β-Si3N4(0001) with 6.0 NH2 and 6.0 NH per nm², band of the symmetric N-H stretch of weakly hydrogen-bonded NH2 bonded to Si (5 modes per cell) at the reacting site before the step N-H* + Hf(NEtMe)4 → N-Hf(NEtMe)3* + HNEtMe, 1.5 nm² cell | GGA-PBEsol (remark: not checked against measurements) | IR intensity per cell from the dynamic dipole normal to the surface 10 km/mol
(NH2 + H)/Si(100)-(2×1) with one pair on every dimer and all pairs oriented alike along the row, band of the antisymmetric N-H stretch of weakly hydrogen-bonded NH2 bonded to Si (one mode per cell) at the reacting site after the step N-H* + MoO2Cl2 → N-MoO2Cl* + HCl, lateral cell size 1.2 nm² | rev-vdW-DF2 (remark: not checked against measurements; the product may have lower forms) | IR intensity per cell from the dynamic dipole normal to the surface 0.6 km/mol